At the a constant relaxation time in r²SCAN with spin-orbit coupling level, KZnAs [P63/mmc] (temperature: 300, doping: 20) shows a S (n-type, 10²⁰ cm⁻³, 300 K, constant τ) of -28 uV/K and a thermopower at 300 K for hole doping of 10²⁰ cm⁻³ within the constant scattering time approximation of 96 uV/K.

According to a constant relaxation time in r²SCAN with spin-orbit coupling, K2CuVSe4 [Fddd] (temperature: 300, doping: 20) has a S (n-type, 10²⁰ cm⁻³, 300 K, constant τ) of -273 uV/K and a thermopower at 300 K for hole doping of 10²⁰ cm⁻³ within the constant scattering time approximation of 248 uV/K.

According to a constant relaxation time in r²SCAN with spin-orbit coupling, Tl2CdSiTe4 [I-42m] (temperature: 300, doping: 20) has a S (n-type, 10²⁰ cm⁻³, 300 K, constant τ) of -112 uV/K and a thermopower at 300 K for hole doping of 10²⁰ cm⁻³ within the constant scattering time approximation of 92 uV/K.

According to a constant relaxation time in r²SCAN with spin-orbit coupling, Sr3Ga2As4 [C2/c] (temperature: 300, doping: 20) has a S (n-type, 10²⁰ cm⁻³, 300 K, constant τ) of -105 uV/K and a thermopower at 300 K for hole doping of 10²⁰ cm⁻³ within the constant scattering time approximation of 61 uV/K.

According to a constant relaxation time in r²SCAN with spin-orbit coupling, ThOs4B4 [P42/n] (temperature: 300, doping: 20) has a S (n-type, 10²⁰ cm⁻³, 300 K, constant τ) of -81 uV/K and a thermopower at 300 K for hole doping of 10²⁰ cm⁻³ within the constant scattering time approximation of 85 uV/K.

At the a constant relaxation time in r²SCAN with spin-orbit coupling level, InSbSe [Pbam] (temperature: 300, doping: 20) shows a S (n-type, 10²⁰ cm⁻³, 300 K, constant τ) of -44 uV/K and a thermopower at 300 K for hole doping of 10²⁰ cm⁻³ within the constant scattering time approximation of 126 uV/K.